Simulation summary

Q: What does HSE03 give for Ti2RhNiSb2 [R3m]?
A: The average DOS within approximately ±0.4 eV of the Fermi level is 0.554 states/eV per atom.

Q: What does PBEsol+SOC give for Co substituting for Mg in FeMg2O4 [I41/amd, tetragonal] (1 in every 8 substituted)?
A: The average DOS within approximately ±0.4 eV of the Fermi level is 0.354 states/eV per atom, the cell spin magnetic moment is 16.99 μB, the maximum spin magnetic moment on a single atom is 3.460 μB and the maximum absolute m_orb over all atomic sites is 0.020 μB.

Task: estimate the PBEsol result for Y substituting for Ba in CuBa2O3 [Immm, orthorhombic] (1 in every 10 substituted) (remark: doubtful: the average over energy may be far from the value at the Fermi level itself, and can even change the other way).
Answer: average DOS within approximately ±0.4 eV of the Fermi level 0.179 states/eV per atom

Q: What does OFR2 give for N substituting for O (next to 1 Ru and 2 W) in WRuO5 [Amm2, orthorhombic] ((100) biaxial strain ε∥ = -0.75% (ordered-cell indexing), 20% N)?
A: The average DOS within approximately ±0.4 eV of the Fermi level is 0.452 states/eV per atom.

Task: estimate the PBEsol result for Pd2ZrMg [P4/mmm, tetragonal].
Answer: average DOS within approximately ±0.4 eV of the Fermi level 0.758 states/eV per atom

Task: estimate the BEEF-vdW result for Bi3Pd12Cr [P4/mmm, tetragonal].
Answer: average DOS within approximately ±0.4 eV of the Fermi level 0.641 states/eV per atom, spin polarization ratio near the Fermi energy 32.63 % and maximum spin magnetic moment on a single atom 3.459 μB

Q: What does r2SCAN+SOC give for a neutral Nb vacancy (next to 3 Nb and 5 Ta) in Ta6Nb5 [C2/m] (33-atom cell)?
A: The average DOS within approximately ±0.4 eV of the Fermi level is 1.264 states/eV per atom.

Q: What does PBEsol give for LaRh [P21/m]?
A: The average DOS within approximately ±0.4 eV of the Fermi level is 0.511 states/eV per atom, the polycrystalline shear modulus in the Voigt-Reuss-Hill approximation is 20.02 GPa, the Hill-averaged Young's modulus is 55.68 GPa, the polycrystalline Poisson's ratio ν (Hill average) is 0.391, the vL (polycrystal) is 3.547 km/s and the S-wave velocity of the polycrystalline material is 1.502 km/s.